[PBE] HfZrGe2O8 in I-4m2, no. 119: reciprocal of the direction-averaged inverse hole effective mass = 2.463 m₀, Hill-averaged shear modulus GH = 84.84 GPa, E_VRH = 222.2 GPa, elastic stiffness constant C11 = 340.2 GPa, elastic stiffness constant C12 = 73.42 GPa
[PBE] TiSi3O8 in P-4m2, no. 115, under 6 GPa: average volume per atom = 18.1 Å3/atom
[LDA] Zn2AsBr in R3m, +1.5% shear strain between [0001] and [1-100]: lowest Γ-point phonon frequency excluding acoustic modes (imaginary reported as negative) = 39.80 cm^-1
[GFN1-xTB (tight binding)] Mo2SeS3, sheet, +1.6% biaxial strain in its plane: lowest Γ-point phonon frequency excluding acoustic modes (imaginary reported as negative) = 103.0 cm^-1
[PBE+D3(BJ)] Na2Ga2Se3Te in P3m1, no. 156: average DOS within approximately ±0.2 eV of the Fermi level = 0.201 states/eV per atom
[r2SCAN] Nb2CO2, two-dimensional crystal, biaxial strain ε∥ = +1%: workfunction = 5.66 eV
[GFN1-xTB (tight binding)] Pt2SSe3 in C2/m, no. 12: average volume per atom = 18.7 Å3/atom
[PBE] CaAl2HfO6 in P4/mmm, no. 123, under 6 GPa: reciprocal of the direction-averaged inverse hole effective mass = 0.811 m₀
[PBEsol] ZrCoGeSi in Pm, no. 6: density ρ = 6.881 g/cc, mean distance to the closest neighbouring atom = 2.422 Å, cell parameter a = 5.991 Å, unit-cell parameter b = 2.966 Å, unit-cell edge length c = 6.815 Å, conventional-cell β = 90.91 deg
[WC] HfMoN2 in P4/mmm (remark: doubtful: it includes the strain energy of another functional's geometry): formation energy per atom = -1.06 eV atom⁻¹
[r2SCAN] RbBiTe2 in P6_3/mmc, no. 194: reciprocal of the direction-averaged inverse hole effective mass = 1.507 m₀
[LDA] Al3RhN in Pm-3m, no. 221: formation energy per atom = -0.63 eV atom⁻¹
[PBE] Ge2SSe in P4/mmm, no. 123: K0 = 61 GPa
[rSCAN] TaInPCl, two-dimensional crystal, biaxial strain ε∥ = +3% (remark: doubtful): workfunction = 4.33 eV
[PBE+D3(BJ)] InGaSe2 in R3m: conduction-band effective mass = 0.07 m₀
[PBE0@PBE] GaB3N2P2 in Imm2: computed smallest direct gap = 3.312 eV